Simulation summary

[transition-state theory on HSE06-D3(BJ)//r2SCAN+rVV10] amorphous HfO2 film surface with an areal OH density of 6.7/nm², tris(cyclopentadienyl)lanthanum adsorbed on a full inhibitor layer of butanethiol (bound by BuSH + OH* → C4H9S* + H2O; 3.3 per nm²), less one molecule per cell,, cell footprint 1.19 nm² (remark: not checked against measurements; one patch of a glass that a learned potential made; with estimated vibrations): Arrhenius activation energy of molecular desorption (250 °C) = 1.55 eV, log10 of the rate constant of molecular desorption in s⁻¹ (150 °C) = 0.7, log10 of the rate constant of molecular desorption in s⁻¹ (250 °C) = 4.3, log10 of the rate constant of molecular desorption in s⁻¹ (350 °C) = 6.7
[transition-state theory on ωB97M-V//r2SCAN+rVV10] amorphous SiO2 film surface with an areal OH density of 4.1/nm², (cyclopentadienyl)tris(dimethylamido)hafnium adsorbed on a full inhibitor layer of CF3COOH (bound by CF3COOH + OH* → C2O2F3* + H2O; 3.4 per nm²), less one molecule per cell,, cell footprint 1.45 nm² (remark: not checked against measurements; one patch of a glass that a learned potential made; the slab has a lower form; with estimated vibrations): Arrhenius activation energy of molecular desorption (250 °C) = 0.78 eV, log10 of the rate constant of molecular desorption in s⁻¹ (150 °C) = 9.8, log10 of the rate constant of molecular desorption in s⁻¹ (250 °C) = 11.6, log10 of the rate constant of molecular desorption in s⁻¹ (350 °C) = 12.8